DFT results

Formula; Space group; System; Method; Result
SrRuO4; I41/amd, #141; -; r2SCAN and HSE06; highest polar LO phonon frequency 874 1/cm
BaAg2GeSe2S2; C2, #5; -; r2SCAN+rVV10; specific heat c_v at 298 K 0.291 J/(g K)
NiP2Se6; C2, #5; hole carriers; HSE06 + SOC; "S (900 K, doping 1e+18 cm⁻³) 72 μV/K; S (900 K, doping 1e+19 cm⁻³) 243 μV/K; S (900 K, doping 1e+20 cm⁻³) 273 μV/K; S (900 K, doping 1e+21 cm⁻³) 134 μV/K"
Li2ThP2; P-3m1, #164; at 300 K; DFT (r2SCAN); "ω at 50% κ_ph accumulation 49 1/cm; ω at 90% κ_ph accumulation 194 1/cm"